First-principles data

When Ta4MoCr (P4/mmm) is calculated with LDA, the average DOS within approximately ±0.4 eV of the Fermi level is 1.033 states/eV per atom.
We ran vdW-DF-cx on Pt_Ni (next to 4 Fe, 4 Mn and 4 Ni) in Fe₃Mn₂Ni₂Pd₃ (P4mm) (25% Pt substitution) (remark: not the ground state) and found that its average DOS within approximately ±0.4 eV of the Fermi level is 0.879 states/eV per atom, its degree of spin polarisation around E_F is -45.45 %, its net μ_spin per cell is 36.49 μ_B and its largest local spin magnetic moment μ_spin is 3.768 μ_B.
When Cd_Pd in Ge₃PdSr (I4mm) (substitution level 1/5) is calculated with r2SCAN, the average DOS within approximately ±0.4 eV of the Fermi level is 0.297 states/eV per atom.
When Bi_Sn in LaRhSn (P31m) (substitution level 1/9) is calculated with r2SCAN, the average DOS within approximately ±0.4 eV of the Fermi level is 0.576 states/eV per atom.